| formula | symmetry | observed | theory | remark | result |
|---|---|---|---|---|---|
| tetragonal MnCoSn4 | P4/nbm, #125 | - | DFT (r2SCAN) | - | density 8.14 g/cm³; cohesive energy 3.45 eV/atom; states at Fermi level 0.37 per eV per atom |
| trigonal Ba4Sr8Au3 | P-3m1, #164 | - | DFT (r2SCAN) | - | volume 50.4 Å³ per atom |
| hexagonal Sr2PdCu3 | P6/mmm, #191 | - | DFT (r2SCAN) | - | magnetic moment 0.00 μB per atom |
| monoclinic MoN (molybdenum mononitride) | P2_1/c, #14 | MoN (phase not stated): formation enthalpy = -70 kJ/mol | DFT (r2SCAN) | - | formation energy -0.52 eV per atom |
| tetragonal Ba2CoFeO6 | I4/mmm, #139 | - | r2SCAN+U | - | volume 12.7 Å³ per atom |
| orthorhombic FeNbO4 (ferric niobate) | P2_12_12, #18 | - | r2SCAN+rVV10 | - | density 5.42 g/cm³; cohesive energy 6.26 eV/atom |
| tetragonal Be3MnTe4 | I-42m, #121 | - | r2SCAN+rVV10 | - | volume 24.5 Å³ per atom |
| Ca4Mn3RuSi4 | P-4m2 | - | DFT (r2SCAN) | the magnetic order is undecided | largest atomic moment 3.71 μB; magnetisation 0.13 T; size of the spin polarisation at Fermi level 3 %; lead of parallel spins over the best other order -199 meV per magnetic atom |